| Crystal | Case | Functional | Remark | Result |
|---|---|---|---|---|
| amorphous oxide of In and Zn in the atomic ratio 5:1 | Zn atom (neighbours O at 1.96, 2.03, 2.12 and 2.34 Å; H at 1.72 Å; nearest metal Zn at 2.85 Å; 1.72 Å from the defect) at an O vacancy holding two H (charge 0; as two H on metals; the missing O was bonded to 2 In and 1 Zn; nearest metals Zn at 1.9 Å, In at 2.2 Å, In at 2.4 Å, Zn at 3.2 Å and In at 3.4 Å) | r²SCAN ΔSCF | not checked against measurements; a learned potential made the glass; the structure isn't a minimum in HSE06 | Zn 2p core-level shift (CLS) from the mean Zn binding energy in the pristine film 0.53 eV |
| CH3C(O)OOH + SiF3(SbH2) → CH3COOH + SiF3(OSbH2) (in water) | purely implicit solvation in pure water, undissociated molecules at 1 M | LC-ωPBE-D3(BJ)/SMD//B3LYP-D4 | checked against only a few measurements | Gibbs free energy of reaction at 25 °C -432.4 kJ mol⁻¹ |
| baddeleyite-type hafnium oxide | interstitial W atom (W_{i}) | DD-RSH-CAM | a lower state may be missing; spin-orbit coupling matters here, and is left out; less sure for a partly filled d or f shell; a charge may not be stable; this method missed its lab check | (-/2-) thermodynamic transition level above the valence band edge 5.93 eV; (-/2-) thermodynamic transition level below the conduction band edge 0.92 eV |
| intralayer interstitial H_i in unsupported monolayer GaS | - | rev-vdW-DF2 | such values missed their lab check | (+/-) thermodynamic transition level above the valence band edge 1.40 eV; (+/-) thermodynamic transition level below the conduction band edge 1.03 eV; ε(+1/-1) vs. vacuum -5.05 eV |
| otherwise clean GaSb(110) | reaction AsHC(CH3)3* → AsH* + H* + CH2C(CH3)2(g) (β-hydride elimination; the group's β H atom goes to a surface Sb atom that is three or more bonds from its site) at two bonded surface atoms (Ga-AsHC(CH3)3 and Sb-H), 1.58 nm² cell | HSE06-D3(BJ)//r²SCAN+rVV10 | not checked against measurements | ΔE_rxn (separated products) 2.50 eV |
| bare 4H-SiC(11-20) | surface Si atom (bonded to 3 C, and to F of the adsorbate; level with the adsorbate-free surface's top heavy atom) beside reacted HF (split into F (on Si) and H (on C)), coverage 0.93 per nm² | PBEsol ΔSCF on r²SCAN+rVV10 geometries | other products may be lower | binding energy Eb of the silicon 2p3/2 level with respect to the vacuum level of the surface without adsorbates (calibrated to one measured line) 105.95 eV; ΔEB(Si 2p3/2) relative to the substrate line 0.38 eV |
| interstitial H near SiO2 on Si-strained Si0.75Ge0.25(110) | Si0.75Ge0.25, 0.3 Å from interface 1, bonding to Si: 2 at charge +1, 1 at charge -1 | HISS | one site in one model; a metastable level in HSE06; its rebonding leaves an atom further out short of a bond; the same calculation in HSE06 missed its lab check | +1/0 trap level above the Si0.75Ge0.25 valence band edge 1.08 eV; 0/-1 trap level above the Si0.75Ge0.25 valence band edge 0.47 eV |
| monoclinic (P21/c) Hf0.5Zr0.5O2 with S on 1.56% of the anion sites | stress-free, one quasi-random Hf16Zr16O63S cell | r²SCAN+rVV10 | - | effective CN of Hf 6.7; mean bond length around Hf 2.132 angstrom; effective CN of Zr 6.7; mean bond length around Zr 2.147 angstrom; effective CN of O 3.4; mean bond length around O 2.138 angstrom |